Cu₁₆Cd₇PtSi₈Te₈S₂₄ [Cm] by r²SCANh -> formation energy -0.53 eV/atom
yttrium copper scandium sulfide YCu₂ScS₄ [Pm] by DFT-r2SCAN -> bulk modulus 84 GPa
HfNb2O7 [Pa-3] by DFT-r2SCAN -> volume 19.4 Å³/atom
silver niobium oxide AgNb₂O₆ [Pbcn] by DFT-r2SCAN -> formation energy -2.26 eV/atom
palladium vanadium oxide PdV₂O₆ [P-1], (11-1) surface by r²SCAN+U+rVV10 -> surface energy 0.79 J/m2
LiW₈Si₁₆N₃₂ [Cm] by DFT-r2SCAN -> shear modulus 58 GPa, Young's modulus 146 GPa
sodium indium tin oxide NaInSnO₄ [Pmc2₁] by DFT-HSE06 -> calculated band gap 3.34 eV
ScGa3O6 [P21/m] by DFT-HSE06 -> net magnetic moment 0.00 μB/atom
calcium indium oxide Ca₁₀In₂O₁₃ [P-1] by r²SCANh -> volume 13.8 Å³/atom
Lu-Pd compound Lu₃Pd [Pnma], (021) surface by r²SCAN+rVV10 -> surface energy 1.43 J/m2
bismuthinite (bismuth(III) sulfide) [Pnma] by DFT-r2SCAN -> formation energy -0.43 eV/atom; vs experiment: formation enthalpy -143.1 kJ/mol (bismuthinite)
Ba₂Sr₂Ni₈V₈O₃₁F [P1], gap: own, wavelength: 800, thickness: 500 by r²SCAN+U with independent particles and r²SCAN+U's gap -> absorption coefficient at 800 nm 1.78 per μm, limiting solar efficiency of a film 500 nm thick 15.7 %, electronic permittivity by independent particles 5.00